Computed values

ordered Mg0.25Cd0.25Hg0.25Zn0.25S [Pm, monoclinic] by BEEF-vdW => lowest optical phonon at the zone centre (negative if imaginary) 31.44 cm⁻¹
B4P3N [Imm2, orthorhombic] by r2SCAN+rVV10 => density 2.124 g/cm³, mean distance to the nearest neighbour 1.638 Å, lattice constant a 6.090 Å, lattice constant b 7.365 Å, lattice constant c 5.235 Å, mean distance from N to its 3 nearest neighbours 1.477 Å